Calculated properties

CaAl [Pbcm] was studied in r2SCAN meta-GGA, where its reflectance at a wavelength of 450 nm equals 54 %, its reflectance at a wavelength of 550 nm equals 56 %, its reflectance at a wavelength of 633 nm equals 60 % and its reflectance at a wavelength of 650 nm equals 60 %.